Relaxed structures from a DFT study of the reaction O-H* + ZrCp(NMe2)3 → O-Zr(C5H5)(NMe2)2* + HNMe2 (first ligand exchange) on hydroxylated α-Al2O3(0001), with 5.1 terminal OH and 5.1 bridging OH per nm²

They can include metastable forms and reference structures, such as a clean host or a free molecule. Learned potentials proposed many of the starting structures, and made any amorphous part.

A slab (Al56C9H44N2O98Zr), relaxed in r2SCAN+rVV10 with the first 56 atoms held:
210
Lattice="12.5758 0 0 -6.2879 10.891 0 0 0 32.5" pbc="T T F"
H 12.078 0.426 6.001
H 7.579 1.984 6.002
H 3.086 3.545 6.004
H -1.402 5.098 6.001
H 6.686 6.653 6.001
H 2.189 8.203 6
H -2.3 9.76 6
O 7.993 1.371 6.608
O 3.509 2.935 6.607
O -0.982 4.489 6.608
O 7.103 6.043 6.608
O 2.608 7.594 6.608
O -1.886 9.149 6.608
O 6.199 10.703 6.608
H 1.772 1.181 8.071
H 9.855 2.739 8.071
H 5.36 4.297 8.069
H 0.868 5.855 8.068
H -3.622 7.409 8.069
H 4.464 8.963 8.069
H -0.028 10.52 8.068
Al 7.934 1.521 8.303
Al 3.443 3.078 8.303
Al -1.048 4.633 8.303
Al 7.036 6.189 8.303
Al 2.545 7.744 8.303
Al -1.947 9.3 8.302
Al 6.138 10.855 8.303
O 1.209 1.086 8.858
O 9.293 2.642 8.858
O 4.803 4.198 8.859
O 0.311 5.755 8.858
O -4.18 7.31 8.858
O 3.904 8.866 8.857
O -0.588 10.422 8.857
O 10.981 0.625 9.012
O 3.784 1.529 9.037
O 6.489 2.181 9.012
O -0.707 3.085 9.038
O 1.997 3.737 9.011
O 7.378 4.64 9.038
O -2.493 5.293 9.012
O 2.887 6.196 9.038
O 5.591 6.848 9.012
O -1.605 7.752 9.038
O 1.1 8.405 9.012
O 6.479 9.307 9.038
O -3.392 9.96 9.012
O 1.988 10.864 9.038
Al 5.336 1.127 9.858
Al 0.844 2.683 9.858
Al 8.929 4.239 9.858
Al 4.438 5.794 9.858
Al -0.054 7.351 9.858
Al -4.545 8.906 9.858
Al 3.539 10.462 9.858
Al 2.732 0.519 10.199
Al 10.818 2.077 10.204
Al 6.321 3.633 10.199
Al 1.832 5.19 10.201
Al -2.658 6.745 10.202
Al 5.425 8.301 10.205
Al 0.939 9.852 10.206
O 4.307 0.073 11.094
O 6.751 0.544 11.13
O 9.612 0.966 11.149
O -0.191 1.632 11.108
O 2.248 2.092 11.112
O 5.116 2.511 11.126
O 7.895 3.193 11.099
O 10.337 3.665 11.131
O 0.615 4.076 11.127
O 3.404 4.749 11.089
O 5.849 5.223 11.119
O 8.703 5.632 11.144
O -1.089 6.307 11.099
O 1.353 6.776 11.127
O 4.219 7.196 11.136
O 6.996 7.863 11.103
O -3.137 8.325 11.129
O -0.273 8.743 11.142
O 2.515 9.416 11.108
O 4.954 9.89 11.146
O -4.764 10.298 11.146
Al 3.57 3.11 11.938
Al -0.907 4.682 11.949
Al -1.811 9.336 11.949
Al 12.57 0.001 11.976
Al 8.067 1.561 11.952
Al 7.161 6.233 11.956
Al 2.682 7.777 11.966
Al 5.407 1.03 12.454
Al 0.906 2.586 12.452
Al 8.988 4.156 12.453
Al 4.497 5.692 12.458
Al 0.026 7.253 12.472
Al -4.482 8.809 12.463
Al 3.619 10.367 12.475
O 2.212 3.573 13.24
O 4.712 4.038 13.244
O 8.373 0.077 13.293
O 11.232 0.51 13.329
O 1.089 0.958 13.338
O 3.871 1.621 13.259
O 6.734 2.034 13.288
O 9.161 2.524 13.315
O -0.633 3.189 13.274
O 7.451 4.739 13.286
O -2.266 5.163 13.292
O 0.194 5.626 13.321
O 2.971 6.331 13.258
O 5.816 6.707 13.293
O 8.26 7.179 13.323
O -1.525 7.85 13.282
O 1.344 8.285 13.296
O 6.568 9.42 13.297
O -3.151 9.816 13.285
O -0.704 10.293 13.321
O 3.797 8.748 13.356
Al 2.678 0.512 14.196
Al 10.721 2.107 14.181
Al 6.237 3.623 14.2
Al -2.752 6.744 14.22
Al 5.361 8.293 14.24
Al 0.867 9.853 14.222
Al 1.812 5.17 14.274
Al 3.647 3.055 14.52
Al -0.864 4.606 14.534
Al -1.74 9.239 14.547
Al 8.146 1.47 14.558
Al 7.199 6.115 14.562
Al 2.764 7.694 14.575
Al -6.209 10.837 14.6
O 3.196 4.575 15.321
O 7.004 0.418 15.424
O 9.722 1.09 15.393
O 2.539 1.933 15.395
O 5.2 2.611 15.366
O -2.006 3.533 15.401
O 0.635 4.231 15.395
O 6.035 5.079 15.437
O 8.764 5.735 15.393
O 1.59 6.673 15.414
O -2.903 8.2 15.417
O -0.194 8.855 15.392
O 5.218 9.764 15.436
O -4.654 10.385 15.407
O 4.299 7.248 15.452
O 6.843 7.719 15.523
O -2.098 10.836 15.531
O 7.767 3.068 15.557
O -1.236 6.198 15.559
O 2.415 9.306 15.595
O -0.144 1.576 15.757
Al 4.433 5.56 16.031
Al 5.535 1.067 16.089
Al 1.239 2.802 16.09
Al 9.12 4.185 16.112
Al 0.142 7.3 16.115
Al -4.374 8.807 16.107
Al 3.778 10.435 16.145
H 7.168 3.002 16.318
H -1.802 6.114 16.344
H 6.24 7.602 16.274
H -2.687 10.742 16.294
H -0.885 1.598 16.381
H 1.847 9.184 16.373
H 1.104 0.681 17.549
O 1.935 3.442 17.702
H 2.729 4.114 17.655
O 3.971 5.113 17.682
O 5.438 1.106 17.806
O 9.055 4.297 17.819
O 0.077 7.427 17.821
O -4.571 8.736 17.806
O 3.829 10.57 17.849
H 5.995 0.516 18.315
H 2.155 2.772 18.371
H 9.391 3.609 18.393
H 0.531 6.8 18.383
H 5.893 7.231 18.448
H 4.432 10.007 18.365
H 4.513 5.178 18.467
C 1.25 0.788 18.617
H 4.164 7.6 18.599
H 3.476 0.594 18.815
C 5.118 7.569 19.147
C 2.5 0.662 19.283
H 11.743 0.897 19.393
H 8.229 6.768 19.485
C 0.227 0.842 19.597
Zr -5.082 9.389 19.554
N 5.457 8.862 19.709
H 5.023 6.79 19.924
H 3.458 9.238 20.288
H -2.839 6.645 20.37
C -3.9 6.913 20.475
C 2.238 0.625 20.671
C 4.473 9.236 20.709
C 0.843 0.737 20.865
N -4.062 8.282 20.949
H 4.67 10.237 21.094
H 8.206 6.19 21.158
H 2.984 0.529 21.444
H 4.474 8.541 21.563
H 0.335 0.737 21.818
H -2.362 8.291 22.201
C -3.449 8.461 22.241
H -3.623 9.469 22.619
H -3.858 7.755 22.979

A slab (Al56C9H44N2O98Zr), relaxed in r2SCAN+rVV10 with the first 56 atoms held:
210
Lattice="12.5758 0 0 -6.2879 10.891 0 0 0 32.5" pbc="T T F"
H 12.078 0.426 6.001
H 7.579 1.984 6.002
H 3.086 3.545 6.004
H -1.402 5.098 6.001
H 6.686 6.653 6.001
H 2.189 8.203 6
H -2.3 9.76 6
O 7.993 1.371 6.608
O 3.509 2.935 6.607
O -0.982 4.489 6.608
O 7.103 6.043 6.608
O 2.608 7.594 6.608
O -1.886 9.149 6.608
O 6.199 10.703 6.608
H 1.772 1.181 8.071
H 9.855 2.739 8.071
H 5.36 4.297 8.069
H 0.868 5.855 8.068
H -3.622 7.409 8.069
H 4.464 8.963 8.069
H -0.028 10.52 8.068
Al 7.934 1.521 8.303
Al 3.443 3.078 8.303
Al -1.048 4.633 8.303
Al 7.036 6.189 8.303
Al 2.545 7.744 8.303
Al -1.947 9.3 8.302
Al 6.138 10.855 8.303
O 1.209 1.086 8.858
O 9.293 2.642 8.858
O 4.803 4.198 8.859
O 0.311 5.755 8.858
O -4.18 7.31 8.858
O 3.904 8.866 8.857
O -0.588 10.422 8.857
O 10.981 0.625 9.012
O 3.784 1.529 9.037
O 6.489 2.181 9.012
O -0.707 3.085 9.038
O 1.997 3.737 9.011
O 7.378 4.64 9.038
O -2.493 5.293 9.012
O 2.887 6.196 9.038
O 5.591 6.848 9.012
O -1.605 7.752 9.038
O 1.1 8.405 9.012
O 6.479 9.307 9.038
O -3.392 9.96 9.012
O 1.988 10.864 9.038
Al 5.336 1.127 9.858
Al 0.844 2.683 9.858
Al 8.929 4.239 9.858
Al 4.438 5.794 9.858
Al -0.054 7.351 9.858
Al -4.545 8.906 9.858
Al 3.539 10.462 9.858
Al 2.732 0.519 10.2
Al 10.818 2.077 10.204
Al 6.32 3.635 10.2
Al 1.833 5.189 10.201
Al -2.658 6.745 10.201
Al 5.426 8.301 10.206
Al 0.939 9.852 10.205
O 4.308 0.073 11.092
O 6.751 0.545 11.129
O 9.612 0.966 11.149
O -0.191 1.631 11.109
O 2.249 2.092 11.113
O 5.116 2.511 11.126
O 7.893 3.195 11.099
O 10.336 3.664 11.129
O 0.616 4.075 11.126
O 3.405 4.749 11.088
O 5.851 5.226 11.123
O 8.702 5.633 11.146
O -1.088 6.304 11.095
O 1.354 6.774 11.125
O 4.221 7.196 11.138
O 6.994 7.865 11.107
O -3.14 8.323 11.126
O -0.271 8.744 11.137
O 2.516 9.415 11.108
O 4.954 9.891 11.149
O -4.766 10.297 11.149
Al 8.065 1.562 11.949
Al 3.572 3.111 11.94
Al -0.907 4.68 11.947
Al -1.811 9.333 11.943
Al 12.569 0.002 11.983
Al 7.161 6.237 11.964
Al 2.683 7.775 11.963
Al 8.983 4.161 12.45
Al 5.406 1.03 12.455
Al 0.909 2.583 12.452
Al 4.501 5.694 12.462
Al 0.03 7.248 12.468
Al -4.485 8.812 12.467
Al 3.619 10.364 12.474
O 2.214 3.571 13.241
O 4.712 4.039 13.246
O 8.374 0.08 13.291
O 11.229 0.51 13.333
O 1.085 0.959 13.341
O 3.872 1.619 13.26
O 6.733 2.036 13.289
O 9.152 2.529 13.308
O -0.634 3.186 13.269
O 7.449 4.743 13.292
O -2.264 5.161 13.289
O 0.196 5.622 13.32
O 2.974 6.328 13.256
O 5.817 6.711 13.307
O 8.258 7.179 13.323
O -1.518 7.848 13.267
O 1.346 8.281 13.288
O 6.561 9.419 13.311
O -3.148 9.818 13.278
O -0.7 10.292 13.318
O 3.8 8.749 13.362
Al 2.677 0.508 14.2
Al 10.709 2.111 14.154
Al 6.234 3.629 14.206
Al -2.748 6.742 14.206
Al 0.871 9.851 14.214
Al 1.816 5.162 14.275
Al 5.359 8.294 14.263
Al 3.65 3.052 14.523
Al -0.857 4.602 14.534
Al -1.731 9.237 14.535
Al 8.136 1.476 14.554
Al 7.2 6.12 14.576
Al 2.763 7.687 14.569
Al -6.214 10.839 14.617
O 3.201 4.57 15.326
O 7.004 0.417 15.422
O 9.722 1.103 15.384
O 2.544 1.929 15.396
O 5.204 2.611 15.367
O -2 3.523 15.394
O 0.641 4.219 15.395
O 6.031 5.085 15.45
O 8.772 5.732 15.391
O 1.591 6.665 15.407
O -2.886 8.187 15.383
O -0.188 8.85 15.387
O -4.655 10.382 15.397
O 4.294 7.253 15.461
O 5.204 9.775 15.466
O -2.095 10.824 15.535
O 7.769 3.071 15.562
O -1.229 6.189 15.562
O 6.863 7.728 15.561
O 2.398 9.302 15.57
O -0.128 1.561 15.798
Al 5.533 1.063 16.09
Al 1.238 2.785 16.091
Al 9.129 4.184 16.11
Al 4.424 5.564 16.051
Al 0.146 7.296 16.11
Al -4.327 8.818 16.105
Al 3.738 10.444 16.126
H -0.918 1.672 16.347
H 7.172 3.001 16.324
H -1.809 6.114 16.337
H 6.284 7.582 16.326
H 1.816 9.205 16.34
H -2.664 10.714 16.313
O 1.897 3.392 17.725
H 2.677 4.072 17.686
O 3.923 5.133 17.699
H 0.788 0.573 17.806
O 5.42 1.124 17.803
O 9.093 4.312 17.816
O 0.126 7.415 17.822
O -4.272 8.818 17.801
O 3.607 10.613 17.829
H 5.645 7.003 18.247
H 5.92 0.505 18.336
H 0.63 6.784 18.337
H 5.554 8.771 18.273
H 2.104 2.732 18.413
H 9.413 3.623 18.396
H 3.75 9.886 18.434
H 4.429 5.264 18.5
H 3.334 0.916 18.689
C 1.104 0.626 18.839
C 5.474 7.879 18.906
H 4.426 7.805 19.248
C 2.441 0.791 19.295
H -3.412 6.87 19.383
Zr -4.574 9.208 19.678
H -1.719 7.145 19.787
H 11.786 0.23 19.936
C 0.278 0.392 19.964
N 6.42 7.911 19.987
C -2.733 7.126 20.206
H 6.378 5.828 20.34
C 2.429 0.651 20.702
N -3.089 8.405 20.82
H -2.801 6.307 20.935
C 6.266 6.787 20.877
C 1.103 0.401 21.115
H 3.295 0.716 21.343
H 5.277 6.777 21.362
H -1.169 8.845 21.582
H 7.025 6.815 21.66
C -2.211 8.726 21.916
H 0.77 0.244 22.131
H -2.523 9.649 22.405
H -2.216 7.928 22.673
